Formula	Case	Theory	Density of states within about 0.2 eV of the Fermi level [states/eV per atom]
titanium(II) sulfide (TiS)	(10-10)-cut slab, roughly 8 angstroms thick	DFT (PBE)	1.207